Calculations on In2Ga3AuSb6 in P3m1 with PET-MAD-S 1.6 (machine-learned potential) yield a volume of 30.9 Å³/atom. With PBE, we obtain for C4Cr3V in Pmmm a volume of 8.6 Å³/atom. Calculations on Ca3CoGe2O8 in C2/c with PBE+U yield a volume of 13.0 Å³/atom. With SevenNet-0 (machine-learned potential), we obtain for N3NbTaV in Amm2 a volume of 10.5 Å³/atom.